Calculated properties

Crystal  Space group  Functional  Result
Ag1 Hf1 Rb1 S1 Se1 Te1  P21/m  r2SCAN+rVV10  D(E_F) with spin-orbit interaction 0.06 per eV per atom
Hf2AuB2  Cmmm  r²SCAN  D(E_F) with spin-orbit interaction 0.37 per eV per atom
Hf1 Ni1 Zr1  Fmmm  r²SCAN  D(E_F) with spin-orbit interaction 0.74 per eV per atom; binding energy per atom relative to free atoms (SOC included) 5.71 eV/atom
Ir1 Ti3 Zr2  R-3m  r²SCAN  D(E_F) with spin-orbit interaction 1.05 per eV per atom; binding energy per atom relative to free atoms (SOC included) 5.73 eV/atom
MgPt6Sn  P4/mmm  r²SCAN  D(E_F) with spin-orbit interaction 0.75 per eV per atom
Ni1 Pt1 V1  Imm2  r²SCAN  D(E_F) with spin-orbit interaction 0.77 per eV per atom; binding energy per atom relative to free atoms (SOC included) 5.23 eV/atom
Bi1 Pd2  I4/mmm  r²SCAN  D(E_F) with spin-orbit interaction 0.41 per eV per atom
Au1 Co1 Sb6  C2/m  r2SCAN+rVV10  D(E_F) with spin-orbit interaction 0.55 per eV per atom
Ag1 Au1 In1 Pd1  I-4m2  r²SCAN  D(E_F) with spin-orbit interaction 0.35 per eV per atom
Ni2 Pt1 Si1  Fmmm  r²SCAN  D(E_F) with spin-orbit interaction 0.30 per eV per atom; binding energy per atom relative to free atoms (SOC included) 5.18 eV/atom
Ba1 Rh2 Sb1  R-3m  r2SCAN+rVV10  D(E_F) with spin-orbit interaction 0.42 per eV per atom
Ag1 Au4 Cu1  C2/m  r²SCAN  D(E_F) with spin-orbit interaction 0.27 per eV per atom
ordered BaPt3In0.5Al0.5  R-3m  r²SCAN  D(E_F) with spin-orbit interaction 0.12 per eV per atom
Ir1 Mg2 Y1  Pnma  r²SCAN  D(E_F) with spin-orbit interaction 0.58 per eV per atom; binding energy per atom relative to free atoms (SOC included) 3.98 eV/atom
Cr1 Nb1 W2  F-43m  r²SCAN  D(E_F) with spin-orbit interaction 0.53 per eV per atom; binding energy per atom relative to free atoms (SOC included) 6.17 eV/atom
Ta2GaSb3  P-4m2  r²SCAN  D(E_F) with spin-orbit interaction 0.30 per eV per atom
Pd5 Sn2 Y1  Immm  r²SCAN  D(E_F) with spin-orbit interaction 0.40 per eV per atom
B1 Bi3 Ti5  P63/mcm  r²SCAN  D(E_F) with spin-orbit interaction 0.38 per eV per atom
Al1 Nb1 Pt1 Ti1  Pmmm  r²SCAN  D(E_F) with spin-orbit interaction 0.65 per eV per atom; binding energy per atom relative to free atoms (SOC included) 5.62 eV/atom
O21 P6 Sc1 Ta2  P21/c  r²SCAN  D(E_F) with spin-orbit interaction 0.14 per eV per atom; binding energy per atom relative to free atoms (SOC included) 5.96 eV/atom
As1 C2 Nb4 Sn1  P-6m2  r²SCAN  D(E_F) with spin-orbit interaction 0.46 per eV per atom
Pd2 Pt1 Rh1  P63/mmc  r²SCAN  D(E_F) with spin-orbit interaction 1.33 per eV per atom
La2SnBi  Cmcm  r2SCAN+rVV10  D(E_F) with spin-orbit interaction 0.50 per eV per atom
YTe  P63/mmc  r2SCAN+rVV10  D(E_F) with spin-orbit interaction 0.40 per eV per atom
NaPu2F8  P-1  r²SCAN  D(E_F) with spin-orbit interaction 0.68 per eV per atom
Rh2 Sn1 Y2  C2/c  r²SCAN  D(E_F) with spin-orbit interaction 0.70 per eV per atom
Au4 Ca3 Sn4  Immm  r²SCAN  D(E_F) with spin-orbit interaction 0.36 per eV per atom
TaPd6Sn  P4/mmm  r²SCAN  D(E_F) with spin-orbit interaction 0.45 per eV per atom
Y3Hf3TaN8  R-3m  r²SCAN  D(E_F) with spin-orbit interaction 0.15 per eV per atom; binding energy per atom relative to free atoms (SOC included) 6.91 eV/atom
In1 Sn6 Sr2  Immm  r²SCAN  D(E_F) with spin-orbit interaction 0.38 per eV per atom
Hf4Co7Si6  Im-3m  r²SCAN  D(E_F) with spin-orbit interaction 0.36 per eV per atom; binding energy per atom relative to free atoms (SOC included) 5.68 eV/atom
P6 Ta5 Ti5  Amm2  r²SCAN  D(E_F) with spin-orbit interaction 0.53 per eV per atom; binding energy per atom relative to free atoms (SOC included) 6.06 eV/atom